When Au on Zn's site in wurtzite ZnO [P63mc] (net spin 0 μB at charge +1 and 1 μB at charge 0) is calculated with r2SCAN (remark: from an extrapolated curve; such values missed their lab check), the E(q = +1, R_eq of q = 0) − E(q = +1, R_eq of q = +1) is 0.47 eV and the E(q = 0, R_eq of q = +1) − E(q = 0, R_eq of q = 0) is 1.80 eV.
We ran r2SCAN on a Mo interstitial defect (Mo_i) in α-Al2O3 (total magnetic moment 3 μB for q = +3 and 2 μB for q = +2) (remark: the same atoms are lower as another defect; such values missed their lab check) and found that its E(q = +3, R_eq of q = +2) − E(q = +3, R_eq of q = +3) is 1.30 eV, its Huang–Rhys factor in charge state +3, starting from the geometry of charge state +2 is 20, its effective phonon energy at charge +3, +3/+2 configuration coordinate is 56 meV, its E(q = +2, R_eq of q = +3) − E(q = +2, R_eq of q = +2) is 1.37 eV, its Huang–Rhys factor in charge state +2, starting from the geometry of charge state +3 is 20 and its effective phonon energy at charge +2, +3/+2 configuration coordinate is 60 meV.
When N on the O site (N_O) in ordered Hf0.5Zr0.5O2 [Pc] (2Hf+2Zr-coordinated O site (mean 2.19 Å), net spin polarization 0 μB in the +7 charge state and 1 μB in the +6 charge state, +6 state taken in its metastable configuration) is calculated with HSE06 (remark: it has rearranged away from the named sites; one charge is never the lowest (negative U); an unsure charge correction; a lower structure may be missing; from an extrapolated curve; such values missed their lab check), the E(q = +6, R_eq of q = +7) − E(q = +6, R_eq of q = +6) is 1.02 eV and the Huang–Rhys factor in charge state +6, starting from the geometry of charge state +7 is 25.
We ran r2SCAN on N on the O site (N_O) in ZrSiO4 [I4_1/amd] (total magnetic moment 1 μB for q = +4 and 2 μB for q = +3) (remark: it has rearranged away from the named sites; the same atoms are lower as another defect; one charge is never the lowest (negative U); such values missed their lab check) and found that its E(q = +3, R_eq of q = +4) − E(q = +3, R_eq of q = +3) is 0.34 eV.
We ran r2SCAN on Ge on Ga's site next to Li on Ga's site in wurtzite GaN [P63mc] (net spin 1 μB at charge 0 and 0 μB at charge -1) (remark: from an extrapolated curve; such values missed their lab check) and found that its E(q = 0, R_eq of q = -1) − E(q = 0, R_eq of q = 0) is 0.37 eV and its Huang–Rhys factor in charge state 0, starting from the geometry of charge state -1 is 9.2.
When a S–H defect pair (S_O–H_i) in quartz (SiO2) [P3_221] (total spin moment of 1 μB in the +2 charge state and 0 μB in the +1 charge state, with a metastable structure in the +1 charge state) is calculated with HISS (remark: the same atoms are lower as another defect; the pair isn't bound at some charges; such values missed their lab check), the E(q = +2, R_eq of q = +1) − E(q = +2, R_eq of q = +2) is 1.22 eV, the Huang–Rhys factor in charge state +2, starting from the geometry of charge state +1 is 33, the effective phonon energy at charge +2, +2/+1 configuration coordinate is 30 meV, the E(q = +1, R_eq of q = +2) − E(q = +1, R_eq of q = +1) is 1.27 eV, the Huang–Rhys factor in charge state +1, starting from the geometry of charge state +2 is 33 and the effective phonon energy at charge +1, +2/+1 configuration coordinate is 31 meV.
We ran HISS on Mg on Si's site next to interstitial F in 4H-SiC [P63mc] (on the quasi-cubic site of Si, net spin 1 μB at charge 0 and 0 μB at charge -1) (remark: such values missed their lab check) and found that its E(q = 0, R_eq of q = -1) − E(q = 0, R_eq of q = 0) is 0.62 eV, its Huang–Rhys factor in charge state 0, starting from the geometry of charge state -1 is 16, its effective phonon energy at charge 0, 0/-1 configuration coordinate is 34 meV, its E(q = -1, R_eq of q = 0) − E(q = -1, R_eq of q = -1) is 0.60 eV, its Huang–Rhys factor in charge state -1, starting from the geometry of charge state 0 is 18 and its effective phonon energy at charge -1, 0/-1 configuration coordinate is 29 meV.
When a H–O defect pair (H_i–O_i) in c-In2O3 (total magnetic moment 1 μB for q = 0 and 0 μB for q = -1) is calculated with HSE06 (remark: one charge is never the lowest (negative U); such values missed their lab check), the E(q = 0, R_eq of q = -1) − E(q = 0, R_eq of q = 0) is 1.09 eV, the Huang–Rhys factor in charge state 0, starting from the geometry of charge state -1 is 42, the effective phonon energy at charge 0, 0/-1 configuration coordinate is 23 meV, the E(q = -1, R_eq of q = 0) − E(q = -1, R_eq of q = -1) is 1.33 eV, the Huang–Rhys factor in charge state -1, starting from the geometry of charge state 0 is 46 and the effective phonon energy at charge -1, 0/-1 configuration coordinate is 26 meV.
When a Hf–O defect pair (Hf_In–O_i) in InGaZnO4 [P2/m] (ordered cation arrangement, at the In site with 6 O nearest neighbours, mean distance 2.19 Å, net magnetization 1 μB in charge state 0 and 0 μB in charge state -1) is calculated with r2SCAN (remark: one charge is never the lowest (negative U); such values missed their lab check), the E(q = 0, R_eq of q = -1) − E(q = 0, R_eq of q = 0) is 1.10 eV, the Huang–Rhys factor in charge state 0, starting from the geometry of charge state -1 is 33, the effective phonon energy at charge 0, 0/-1 configuration coordinate is 28 meV, the E(q = -1, R_eq of q = 0) − E(q = -1, R_eq of q = -1) is 1.33 eV, the Huang–Rhys factor in charge state -1, starting from the geometry of charge state 0 is 41 and the effective phonon energy at charge -1, 0/-1 configuration coordinate is 28 meV.
When interstitial H in zinc-blende ZnSe [F-43m] (net spin 0 μB at charge +1 and 1 μB at charge 0) is calculated with r2SCAN (remark: a lower electronic state was found; one charge is never the lowest (negative U); from an extrapolated curve; such values missed their lab check), the E(q = 0, R_eq of q = +1) − E(q = 0, R_eq of q = 0) is 1.12 eV.
We ran HISS on Tc on the Zr site (Tc_Zr) in monoclinic ZrO2 [P2_1/c] (total magnetic moment 0 μB for q = +3 and 1 μB for q = +2) (remark: such values missed their lab check) and found that its E(q = +3, R_eq of q = +2) − E(q = +3, R_eq of q = +3) is 0.95 eV, its Huang–Rhys factor in charge state +3, starting from the geometry of charge state +2 is 20, its effective phonon energy at charge +3, +3/+2 configuration coordinate is 39 meV, its E(q = +2, R_eq of q = +3) − E(q = +2, R_eq of q = +2) is 1.04 eV, its Huang–Rhys factor in charge state +2, starting from the geometry of charge state +3 is 23 and its effective phonon energy at charge +2, +3/+2 configuration coordinate is 38 meV.
When In on P's site in zinc-blende InP [F-43m] (net spin 2 μB at charge 0 and 1 μB at charge -1) is calculated with r2SCAN (remark: such values missed their lab check), the E(q = 0, R_eq of q = -1) − E(q = 0, R_eq of q = 0) is 0.21 eV, the Huang–Rhys factor in charge state 0, starting from the geometry of charge state -1 is 16, the effective phonon energy at charge 0, 0/-1 configuration coordinate is 12 meV, the E(q = -1, R_eq of q = 0) − E(q = -1, R_eq of q = -1) is 0.23 eV, the Huang–Rhys factor in charge state -1, starting from the geometry of charge state 0 is 17 and the effective phonon energy at charge -1, 0/-1 configuration coordinate is 13 meV.
We ran HSE06 on C on N's site next to interstitial H in β-Si3N4 [P63/m] (on the N site with 3 Si neighbours at a mean 1.74 Å, net spin 1 μB at charge -1 and 0 μB at charge -2, in a metastable form at charge -1) (remark: one charge is never the lowest (negative U); the pair isn't bound at some charges; such values missed their lab check) and found that its E(q = -1, R_eq of q = -2) − E(q = -1, R_eq of q = -1) is 1.53 eV and its E(q = -2, R_eq of q = -1) − E(q = -2, R_eq of q = -2) is 3.16 eV.
We ran DD-r2SCAN on a S–F defect pair (S_Si–F_i) in diamond cubic Si (total magnetic moment 0 μB for q = +1 and 1 μB for q = 0) (remark: it has rearranged away from the named sites; such values missed their lab check) and found that its E(q = +1, R_eq of q = 0) − E(q = +1, R_eq of q = +1) is 0.02 eV, its Huang–Rhys factor in charge state +1, starting from the geometry of charge state 0 is 0.57, its effective phonon energy at charge +1, +1/0 configuration coordinate is 34 meV, its E(q = 0, R_eq of q = +1) − E(q = 0, R_eq of q = 0) is 0.02 eV, its Huang–Rhys factor in charge state 0, starting from the geometry of charge state +1 is 0.53 and its effective phonon energy at charge 0, +1/0 configuration coordinate is 32 meV.
When interstitial O in beta-Ga2O3 [C2/m] (net spin 0 μB at charge 0 and 1 μB at charge -1, in a metastable form at charge 0) is calculated with HISS (remark: a lower electronic state was found; one charge is never the lowest (negative U); from an extrapolated curve; such values missed their lab check), the E(q = -1, R_eq of q = 0) − E(q = -1, R_eq of q = -1) is 5.44 eV.
We ran HISS on an O vacancy (V_O) in rock-salt MgO (total magnetic moment 1 μB for q = +1 and 0 μB for q = 0) (remark: such values missed their lab check) and found that its E(q = +1, R_eq of q = 0) − E(q = +1, R_eq of q = +1) is 1.30 eV, its Huang–Rhys factor in charge state +1, starting from the geometry of charge state 0 is 18, its effective phonon energy at charge +1, +1/0 configuration coordinate is 64 meV, its E(q = 0, R_eq of q = +1) − E(q = 0, R_eq of q = 0) is 1.28 eV, its Huang–Rhys factor in charge state 0, starting from the geometry of charge state +1 is 18 and its effective phonon energy at charge 0, +1/0 configuration coordinate is 65 meV.